[ωB97M-V//PBE0-D3(BJ)] gas-phase reaction MoH2(EtCp)2 → MoH(EtCp)2 + H (remark: not checked against measurements): heat of reaction, ΔH, at 298 K = 275.0 kJ/mol
[CCSD(T)//ωB97X-D3(BJ) (ωB97X-V for some structures)] gas-phase reaction MoOF4 + Si(NH2)4 → MoO(NHSi(NH2)3)F3 + HF, second reactant: a molecular model of an amino group; surface modeled: silicon nitride (remark: not checked against measurements; the new group bends back onto the metal, which a surface may not allow): reaction enthalpy ΔH_r (298 K) = -35.0 kJ/mol
[r2SCAN-D4//PBE0-D3(BJ)] gas-phase reaction Cu(dmap)2 + H2 → CuH(dmap) + Hdmap, dmap: 1-dimethylamino-2-propoxo (remark: not checked against measurements): ΔrH(298 K) = 130.9 kJ/mol
[CCSD(T)//ωB97X-D3(BJ)] SiH3N(CH3)2 + Zn(C2H5)2 → SiH2(CH2CH3)(N(CH3)2) + ZnH(C2H5) (ligand exchange, gas phase) (remark: not checked against measurements): reaction enthalpy ΔH_r (298 K) = -20.2 kJ/mol